When ZnCdGa4O8 (space group #216) is calculated with TPSS, the electron effective mass is 0.22 m0.
We ran DFT-r2SCAN on ordered Al0.25Ga0.75N (space group #1) and found that its volume per atom is 11.2 A^3/atom.
When a neutral Se_Mo center in WMoS2Se2 (space group #156) (under -1.5% of biaxial strain in the (0001) plane, 24-atom cell, from the pure elements) is calculated with PET-OMAD-S (machine-learned potential) (remark: doubtful: it includes the strain energy of another functional's geometry), the E_f is 5.88 eV.
We ran DFT-PBEsol on carbon (C) (space group #148) and found that its calculated bandgap is 3.33 eV. Measurements on C (diamond, Fd-3m) find a band gap of 5.6 eV.
We ran PBE+D3(BJ) on Sb substituting for S (next to 2 Pt and 1 Ta) in TaPt3S2Se6 (space group Pm) (1 in 6) and found that its DOS within ~0.4 eV of EF is 0.265 states/eV per atom.
We ran DFT-PBEsol on the Zn2CdS3(1 0 0) surface (space group #36) (5.9 Å film) and found that its electron affinity (EA) is 3.84 eV.
When ordered Zr0.5Ti0.5O2 (space group #119) is calculated with DFT (LDA), the volume per atom is 12.5 A^3/atom.
We ran PBE+D4 on ordered CdSe0.25S0.75 (space group #215) and found that its volume per atom is 26.4 A^3/atom.
When Sb substituting for Te in WVS2Te2 (space group P-6m2) (12.5% Sb) is calculated with PBE+D3(BJ), the DOS within ~0.4 eV of EF is 0.480 states/eV per atom, the spin polarization P close to the Fermi level is -2.97 %, the total spin magnetic moment of the cell is 0.542 μB and the maximum atom-resolved spin moment is 0.376 μB.
When the ordered In0.25Al0.75As(0 1 0) surface (space group #8) (6.1 Å film) is calculated with PET-OMat-S+D3(BJ) (machine-learned potential), the surface energy is 0.89 J/m2.
We ran DFT (LDA) on the (001) surface of stishovite (SiO2) (space group P42/mnm) (6.7 Å film) and found that its E_vac − E_VBM is 7.11 eV. Experiment gives SiO2 (amorphous) an ionisation energy of 9.4 eV.
When vanadium on the Mo site in ordered W0.5Mo0.5Se2 (space group #187) (under +2.4% of biaxial strain in the (0001) plane, 1 in 4) is calculated with PBE+D3(BJ), the substitution energy is 0.04 eV.
We ran DFT-r2SCAN on a Na_Li center in wurtzite lithium bromide (1 in 18) and found that its length of lattice vector a is 4.179 Å, its lattice constant c is 6.694 Å, its average distance from the dopant site to its 4 nearest neighbors is 2.765 Å and its atomic volume change ΔΩ/Ω0 is 1.981 %.
We ran DFT-PBE on Co3Ru (space group Pm-3m) and found that its volume per atom is 11.4 A^3/atom.
When the ordered Sn0.5Si0.5(1 0 0) surface (space group #51) (8.6 Å film, hydrogen-capped) is calculated with PW91, the electron work function is 4.13 eV.
We ran DFT-PBE on an I_Te center in TaMoS2Te2 (space group #187) (1 in 8) (remark: doubtful: it includes the strain energy of another functional's geometry) and found that its substitution energy is -0.31 eV.